First-principles data

scalar-relativistic r²SCAN run on Ni + Xe system (two neutral atoms in free space), pair potential normalized to the Coulomb repulsion of the bare nuclei, lowest electronic state obtained (remark: not checked against measurements) finished: φ(r = 0.3 Å) = 0.127, φ(r = 0.35 Å) = 0.0995, φ(r = 0.4 Å) = 0.0799, φ(r = 0.45 Å) = 0.0639, φ(r = 0.5 Å) = 0.0506, φ(r = 0.6 Å) = 0.0330
DFT-r2SCAN run on amorphous InGaZnO4 quenched at 270 K/ps, O atom (bonded to 2 In and 2 Zn; to 2 In and 1 Zn without the defect; 2.73 Å from the defect) at an O vacancy holding one H (charge -1; as H on metal; the missing O was bonded to 1 In, 1 Ga and 1 Zn; nearest metals Zn at 1.6 Å, In at 2.0 Å, Ga at 2.5 Å, Zn at 3.1 Å and Zn at 3.5 Å) (remark: such values missed their lab check; a learned potential made the glass; it may ionize in a larger cell; metals trap two of the electrons, and in HSE06 such forms are almost never as stable as charge +1; includes a lasting rearrangement of the glass) finished: C_Q (e²qQ/h) of ¹⁷O = 1.10 MHz, EFG asymmetry parameter η = 0.22
optB88-vdW//rev-vdW-DF2 run on BHOC(CH3)(CHC(CH3)(O))(ads) on Rh(111) (remark: the same calculation in rev-vdW-DF2 missed its lab check) finished: formation energy referenced to gas-phase BH3, H2O, CH4 and H2 = 1.61 eV
LAK ΔSCF on r²SCAN geometries run on amorphous In-Ga-Zn-O (In:Ga:Zn = 1:3:2), O atom (neighbours Zn at 1.90 Å (which has 3 O), Zn at 1.98 Å (4 O), Zn at 1.98 Å (4 O), Zn at 2.07 Å (4 O); 2.48 Å from the defect) at an O vacancy holding one H (charge +1; as H on metal; the missing O was bonded to 1 In, 1 Ga and 2 Zn; nearest metals Ga at 1.7 Å, Zn at 2.1 Å, Zn at 2.3 Å, In at 2.8 Å and Ga at 3.5 Å) (remark: not checked against measurements; a learned potential made the glass; without the cell's charged background, about 0.2 eV higher per unit of positive charge) finished: core-electron binding energy shift ΔCEBE of O 1s from the O mean in the defect-free film = -0.25 eV
HSE06 (partly with r²SCAN force constants) + T-matrix and Boltzmann transport run on zincblende BAs, yttrium dopant on a boron site, within the RTA at T = 300 K, neutral vacancy-interstitial-type complex with yttrium off-center, concentration 1x10^20 cm^-3 (remark: the same calculation in r2SCAN missed its lab check; from a small supercell, whose images affect the defect strongly) finished: frequency below which phonons contribute 50% of κ_L = 1.6 THz, MFP at the 50% point of the phonon thermal conductivity accumulation function = 1200 nm
r²SCAN with semicore states run on amorphous In-Ga-Zn-O (In:Ga:Zn = 1:1:2), In atom (bonded to 6 O at 2.02 to 2.64 Å), no defects, quench #5 (remark: such values missed their lab check, which had only other elements; a learned potential made the glass) finished: nuclear quadrupole interaction constant C_Q(¹¹⁵In) = -302 MHz
r²SCAN ΔSCF on r²SCAN+rVV10 geometries run on dried non-crystalline SiO2 with strained, surface-exposed Si and free OH at an areal density of 1.4 nm⁻², surface Si atom (bonded to 4 O, and to N of the adsorbate; 1.5 Å below the adsorbate-free surface's top heavy atom) beside intact adsorbed aniline, adsorbate coverage of 0.69 per nm² (remark: its lab check passed, but had no case like this; one small patch, and a learned potential made the glass; the surface is metastable, as it has a lower form) finished: Si 2p3/2 core-electron binding energy (CEBE) from the adsorbate-free substrate's vacuum level on a scale anchored to one measured line = 109.24 eV, Si 2p3/2 chemical shift referenced to the substrate's own Si 2p3/2 line = 0.43 eV, initial-state component of the Si 2p3/2 binding energy shift with respect to the substrate line = 0.74 eV, final-state contribution to the Si 2p3/2 core-level shift relative to the substrate peak = -0.31 eV
DFT-r2SCAN run on MnP-type NiSi(010) roughened by a compact island of about half a monolayer of its own atoms, surface cell area 114 Å² (remark: not checked against measurements) finished: k∥-conserving fraction of electron reflection = 0.34, fraction of electrons reflected into a different band = 0.60
r²SCAN ΔSCF on HSE06 geometries run on 4H-SiC with SiO2 films on its polar faces (model 3), Si atom (bonded to 4 C at 1.83 to 1.89 Å; 1.8 Å from the defect's centre; 1.4 Å into the 4H-SiC from the interface at the C face (000-1) of 4H-SiC) at a C dangling bond (backed by three Si) (charge 0; spin moment 1 μB; 1.0 Å into the 4H-SiC from the interface at the C face (000-1) of 4H-SiC) in a stack (remark: atoms' shifts narrowly missed their lab check; one small model of the interface; the mean of any spin-split line; the frozen core made Si's shifts 12% too large in test molecules) finished: Si 2p XPS peak shift toward higher binding energy relative to the mean line inside defect-free 4H-SiC = -0.23 eV
LC-ωPBE-D3(BJ)/SMD//B3LYP-D4 with no outer waters run on the aqueous conversion of [Bi(NH2OH)(H2O)7]³⁺ (dodecahedral, singlet, ligand bound by 1 O on N, protonated at amine N) to [Bi(NH2OH)(H2O)8]³⁺ (tricapped trigonal prismatic, singlet, ligand bound by 1 amine N, protonated at O on N), balanced by liquid water; ligand, in any protonation state: hydroxylamine (remark: not checked against measurements) finished: standard Gibbs energy change at 25 °C = 28.1 kJ mol⁻¹
ωB97M-V//PBE0-D3(BJ) run on gas-phase reaction SiI3OC(CH3)(CHC(CH3)(O)) → CH3CCC(CH3)O + SiI3OH (remark: this method missed its lab check on main-group barriers) finished: ΔH‡(298 K), single step = 309.9 kJ mol⁻¹
ωB97M-V without VV10//ωB97X-D3(BJ) run on gaseous Zr(NEt2)2, name: bis(diethylamido)zirconium (remark: a ground state's spin is unsure; spin-contaminated) finished: μ_tot = 0.47 D
PBEsol + Landauer transport run on complex stacking fault on (1 1 1) with displacement vector 1/6[1 1 -2] in L12 Al3Li (remark: the same calculation in r2SCAN missed its lab check on pure metals' clean boundaries) finished: resistance–area product (RA) = 0.327 fΩ m², 1 − T̄ (T̄ = mean electron transmission probability) = 23.1 %, Landauer conductance per unit cross-sectional area = 0.7071 ×10¹⁵ S/m²
r²SCAN molecular dynamics run on fluorinated monoclinic ZrO2(-111) surface with 18.0 F atoms per nm², recoil ejection of O from the surface, outward normal impulse on the oxygen atom, bound to the surface via 3 zirconium neighbors and recessed 1.89 Å from the highest atom, 1.33 nm² simulation cell at 0 K (remark: not checked against measurements) finished: estimated residual outward kinetic energy of O after escape, for a recoil energy of 11.11 eV = 0.33 eV, estimated residual outward kinetic energy of O after escape, for a recoil energy of 13.61 eV = 3.21 eV
transition-state theory on optB88-vdW//r²SCAN+rVV10 (no better than guessing on published processes) run on adsorbate-free Ru(0001) versus β-phase Si3N4(0001) with coverages of 6.0 OH nm⁻² and 6.0 NH nm⁻², initial uptake of tricarbonyl(trimethylenemethane)ruthenium after the inhibitor 3-hexyne (100 Pa; a layer with a one-molecule gap in each cell wherever it stays), precursor gas at 10 Pa (remark: r2SCAN+rVV10 missed its lab check on sticking probabilities; first steps on ideal surfaces, not a film's selectivity; the limits are for a further step that takes 1 s or no time; the slab has a lower form; this approach missed its lab check on selectivity; uptake on Ru(0001) is rough; uptake on hydroxylated Si3N4 may be too low) finished: lower limit of lg of the ratio of uptake rates, Ru(0001) over hydroxylated Si3N4, at 250 °C = -2.0, lower limit of lg of the ratio of uptake rates, Ru(0001) over hydroxylated Si3N4, at 350 °C = -1.7, upper limit of lg of the ratio of uptake rates, Ru(0001) over hydroxylated Si3N4, at 250 °C = -0.7, upper limit of lg of the ratio of uptake rates, Ru(0001) over hydroxylated Si3N4, at 350 °C = 0.4
r²SCAN-D4//ωB97X-D3(BJ) run on dissociative electron ionisation of an isolated GeOBr2 molecule into GeBr2⁺, atomic oxygen and 2 outgoing electrons (remark: not checked against measurements) finished: thermochemical reaction threshold ΔE(0 K) = 13.03 eV
PBE0-D3(BJ)//ωB97X-D3(BJ) run on the gas-phase dissociative electron attachment e⁻ + PF4 → PF3 + F⁻ (remark: not checked against measurements) finished: thermochemical reaction threshold ΔE(0 K) = -0.75 eV
r²SCAN+SOC + Boltzmann transport run on LaPt in #63 (remark: the same calculation in r2SCAN missed its lab check) finished: a-axis phonon-limited resistivity at 373 K = 27.3 μΩ-cm, b-axis phonon-limited resistivity at 373 K = 42.8 μΩ-cm, phonon-limited electrical resistivity along c at 373 K = 20.2 μΩ-cm, phonon-limited electrical resistivity at 373 K, averaged over directions = 27.4 μΩ-cm
DFT-r2SCAN run on the complex stacking fault on (1 1 1) with displacement vector 1/6[1 1 -2] in L12 Al3Sc finished: distance from the center of the largest interstitial hole to the nearest nucleus = 2.05 angstrom
B3LYP-D4/C-PCM run on first transition state in the aqueous cleavage of the Si-O bond of Si(OH)2-O in the ring Si(OH)2O(Si(OH)2O)3 (a cluster model of SiO2) by HF2⁻, 3 further explicit waters, etchant at 1 mol/L, associative path; at this point: Si-F forms and H transfer finished: internuclear distance of the scissile Si–O bond to the leaving group = 1.625 angstrom, magnitude of the imaginary vibrational frequency = 193 cm^-1, forming Si–F bond distance = 2.255 angstrom, angle between the forming bond and the leaving-group bond = 83 °
DFT-HSE06 run on an O vacancy in amorphous Ga2O3, 180-atom sample no. 3, Fermi level at the conduction band minimum, against ½O2 (remark: a learned potential made the glass; not checked against measurements) finished: ΔE_f(min) + ΔE_m(long-range) for charge state +2 = 5.06 eV
transition-state theory on r²SCAN+rVV10 run on bare Ru(0001), reaction RuCp2 → C10H9Ru* + H* (by C-H scission; RuCp2 = bis(cyclopentadienyl)ruthenium) at a full inhibitor layer of trimethoxy(propyl)silane (bound by Si(nPr)(OMe)3 → SiC6H15O3* + ½ H2; 1.9 per nm²), less one molecule per cell,, 1.57 nm² cell, gas at 10 Pa (remark: not checked against measurements; from a constrained structure, not a true saddle; the top may be a constrained point on the way into the layer; with estimated vibrations) finished: log10 of the site-normalised net rate (s⁻¹) at 150 °C, parallel reactions not considered = 4.1, log10 of the site-normalised net rate (s⁻¹) at 250 °C, parallel reactions not considered = 3.6, log10 of the site-normalised net rate (s⁻¹) at 350 °C, parallel reactions not considered = 3.1
LAK on r²SCAN geometries run on amorphous In-Ga oxide (In:Ga = 1:1), Ga atom (neighbours O at 1.81, 1.82, 1.87 and 1.93 Å; nearest metal Ga at 2.91 Å; 3.95 Å from the defect) at an O vacancy (charge +2; the missing O was bonded to 4 In; nearest metals In at 2.1 Å, In at 2.2 Å, In at 2.5 Å, In at 2.7 Å and Ga at 3.7 Å) (remark: such values missed their lab check; a learned potential made the glass; the sign means little, as η is near 1) finished: ⁷¹Ga QCC (C_Q) = 14.5 MHz, EFG asymmetry parameter η = 0.90
DFT-PBEsol run on La-substituted polar orthorhombic ZrO2 with La on 6.25% of cation sites, having compensating vacancies on 1.56% and uncompensated vacancies on 1.56% of its O sites, stress-free, one Zr30La2O62 SQS, monodomain, 1 = long axis, 3 = polarization direction with fluorite as the nonpolar reference (remark: not checked against measurements; the gap is narrow, which makes responses unsure) finished: 33 component of the piezoelectric stress tensor e = -1.75 C m⁻², 31 component of the piezoelectric stress tensor e = -1.42 C m⁻², 32 component of the piezoelectric stress tensor e = -1.87 C m⁻², 15 component of the piezoelectric stress tensor e = -0.27 C m⁻², 24 component of the piezoelectric stress tensor e = 0.71 C m⁻²
r²SCAN-D4/SMD//B3LYP-D4 run on aqueous cleavage of the B-N bond of B(OH)2-NHBH2 (a cluster model of boron nitride) by water, associative pathway in pure water, 3 extra explicit H2O (remark: this method missed its lab check; the change with temperature is unreliable; a lower path may exist) finished: log10 of the pseudo-first-order Eyring rate constant per bond in s⁻¹ at 80 °C in pure water = -2.1, log10 of the pseudo-first-order Eyring rate constant per bond in s⁻¹ at 160 °C in pure water = -0.9
r²SCAN+rVV10 run on Ti grown pseudomorphically on Mo(110), film thickness 1 ML finished: work function Φ = 4.12 eV, nearest-neighbor distance from the first layer to substrate Mo = 2.67 angstrom, Bader charge per atom in the first layer = 0.44 e, size of the outermost atomic layer's Hirshfeld spin moment, per atom = 1.13 μ_B, d-band center of the top layer relative to the Fermi level = 1.38 eV
HSE06-D3(BJ)//r²SCAN+rVV10 run on H/Si(100)-(2×1) at one H per dimer atom, reaction Si-H* + PH2(tBu) → Si-PH(tBu)* + H2 (PH2(tBu) = (tert-butyl)phosphine), 1.18 nm² surface unit cell (remark: r2SCAN+rVV10 missed its lab check on barriers) finished: activation energy from the adsorbed state = 1.86 eV, E_TS − E(separated reactants) = 1.41 eV
DFT-PBEsol run on NaMo6Se8 in R-3, r2SCAN structure finished: a-axis ρ₀λ figure of merit in the constant-mean-free-path approximation = 38.8 ×10⁻¹⁶ Ω m², resistivity–mean free path product for transport along c, constant-λ approximation = 68.7 ×10⁻¹⁶ Ω m², resistivity-mean free path product ρλ in the constant-λ approximation (from the orientationally averaged conductivity) = 45.4 ×10⁻¹⁶ Ω m²
DFT-r2SCAN run on amorphous In-Ga-Zn oxide (In:Ga:Zn = 2:2:1), Ga atom (bonded to 6 O; 3.55 Å from the defect) at interstitial H (charge -1; as H on metal; nearest metals Zn at 1.8 Å, In at 1.8 Å, Ga at 2.5 Å, Ga at 3.1 Å and In at 3.2 Å) (remark: not checked against measurements; a learned potential made the glass; usually not the lowest form at this charge; without the cell's charged background, about 0.2 eV higher per unit of positive charge; with the core hole its sign may differ) finished: Ga 1s BE shift (initial state only) vs. mean Ga BE of the defect-free film = -0.10 eV, initial-state Ga 1s core-level shift (CLS) from the same atom's binding energy in the pristine structure = -0.16 eV
HSE06 on r²SCAN geometries run on amorphous In-Ga-Zn-O (In:Ga:Zn = 10:1:1), Zn atom (bonded to 4 O; 3.35 Å from the defect) at an O vacancy (charge 0; the missing O was bonded to 3 In; nearest metals In at 2.0 Å, In at 2.1 Å, In at 2.3 Å, In at 2.9 Å and Zn at 3.2 Å) (remark: such values missed their lab check; a learned potential made the glass; it may ionize in a larger cell) finished: zinc-67 quadrupolar coupling C_Q = 27.1 MHz
optB88-vdW//r²SCAN+rVV10 run on OH-terminated amorphous Ta2O5 (4.7 groups/nm²) with Mo(CO)5* from Mo(CO)6 adsorption (CO given off as the byproduct), reaction Mo(CO)5* + H2 → Mo(CO)4(H2)* + CO, 1.27 nm² surface unit cell (remark: not checked against measurements; one patch of a glass that a learned potential made; the ligand could probably leave far faster unaided; the reference surface relaxed to a lower form; the saddle may be that of another motion; the slab has a lower form) finished: E_TS − E(separated reactants) = 0.91 eV
transition-state theory on r²SCAN+rVV10 run on amorphous TiO2 with 4.1 OH per nm², reaction [C2H3O2]* + MoCl5 → Cl* + [C2H3O2]MoCl4* at a full inhibitor layer of acetic acid (bound by AcOH + OH* → C2H3O2* + H2O; 4.1 per nm²), less one molecule per cell,, 1.46 nm² cell, gas at 10 Pa (remark: not checked against measurements; an unconfirmed saddle; one patch of a glass that a learned potential made; other bonds change too; the product can fall back, so it assumes a further step that takes 1 s; with estimated vibrations) finished: log10 of the site-normalised net rate (s⁻¹) at 250 °C, parallel reactions not considered = -10.0, log10 of the site-normalised net rate (s⁻¹) at 400 °C, parallel reactions not considered = -10.9, log10 of the site-normalised net rate (s⁻¹) at 550 °C, parallel reactions not considered = -11.5